First-principles data

Compound, Space group, Case, Functional, Remark, Energy of substitution [eV]
WGeSi, "I4mm, tetragonal", "point defect Cu_Si, 1 in 9", SevenNet-0 (machine-learned potential), -, 0.74
LuAl3, P63/mmc, "Pb substituting for Al, 1 in 18", LAK, doubtful: it includes the strain energy of another functional's geometry, 1.60
Li₄RhH₄, "I4/m, tetragonal", "point defect Ir_Rh, 1 in 4", GGA-PBE, doubtful: it includes the strain energy of another functional's geometry, 0.00
SrAg₄AsSb, "R3m, rhombohedral", "point defect Si_As, 1 in 4", DFT-LDA, doubtful: it includes the strain energy of another functional's geometry, 0.74
In2GaAs2Sb, P3m1, "Si substituting for As (next to 4 In), 1 in 8", SCAN, doubtful: it includes the strain energy of another functional's geometry, 1.16
copper zinc silicon selenide, "I4̄, tetragonal", "point defect Sb_Si, 1 in 4", SevenNet-l3i5 (machine-learned potential), -, 1.06
WZrS₂Te₂, "P6̄m2, hexagonal", "point defect Se_Te, 1 in 8", r²SCAN+rVV10, doubtful: it includes the strain energy of another functional's geometry, -0.65
Ta₂NbC₃, "C2/m, monoclinic", "point defect W_Nb, 1 in 5", GGA-PBE, -, 1.66
CaFe₂Si₄O₁₂, "C2, monoclinic", "point defect N_O (site 5 of 6), 1 in 24", GGA-PBEsol, not the ground state, 4.00
WMoSi₄, "P2₁/m, monoclinic", "point defect Ge_Si (next to 2 Mo, 5 Si and 3 W), 1 in 16", PET-OMAD-S (machine-learned potential), -, 0.68
Ge₂SbGaTe₅, "P3m1, trigonal", "point defect Si_Sb, 1 in 4", vdW-DF2, doubtful: it includes the strain energy of another functional's geometry, 0.79
Nb₂MoN₃, "P6̄m2, hexagonal", "point defect C_N (next to 3 Mo and 3 Nb), 1 in 12", PET-OMAD-S (machine-learned potential), -, 0.85
beryllium telluride, "F4̄3m, cubic", "point defect Bi_Te, 1 in 16", r²SCAN, doubtful, 2.49
Pt₄S₃Se₅, "P3m1, trigonal", "point defect Fe_Pt (site 4 of 4), 1 in 12", PET-OMat-S (machine-learned potential), doubtful: it includes the strain energy of another functional's geometry, 0.55
GeSi₅N₈, "Pm, monoclinic", "point defect O_N (site 6 of 8), 1 in 24", PBE+D3(BJ), doubtful: it includes the strain energy of another functional's geometry, 1.09
AgTaS₃, "Cmcm, orthorhombic", "point defect As_S (4-fold site), 1 in 18", GGA-PBEsol, -, 1.65
BiSbSeTe₂, "R3m, rhombohedral", "point defect P_Se, 1 in 7", PBE+D3(BJ), -, 1.36
MgZnSnGeO₆, "R3, rhombohedral", "point defect Cd_Mg, 1 in 4", PW91, doubtful: it includes the strain energy of another functional's geometry, 3.73
InGa₃Se₄, "P3m1, trigonal", "point defect Cd_In (site 2 of 2), 1 in 6", PBE+D3(BJ), -, 0.84
Ta3NbAs3P, C2, "Ti substituting for Nb, 1 in 4", r²SCAN, doubtful: it includes the strain energy of another functional's geometry, -0.17
Cd₆SSe₃Te₂, "P3m1, trigonal", "point defect P_Te (site 2 of 2), 1 in 6", AM05, doubtful: it includes the strain energy of another functional's geometry, 1.27
WMoSTe₃, "P3m1, trigonal", "point defect Nb_Mo, 1 in 4", PET-OMat-S (machine-learned potential), doubtful: it includes the strain energy of another functional's geometry, -0.93
HfZr₂CN₂, "P3m1, trigonal", "point defect P_N (next to 3 Hf and 3 Zr), 1 in 8", SCAN, doubtful: it includes the strain energy of another functional's geometry, 3.13
rock-salt zirconium(III) nitride, "Fm3̄m, cubic", "point defect Hf_Zr, 1 in 16", r²SCAN, -, 0.07